When Zn2InAl3O8 (R-3m) is calculated with r2SCAN (remark: without LO-TO splitting), the highest-frequency Γ mode without LO–TO splitting is 716 cm-1.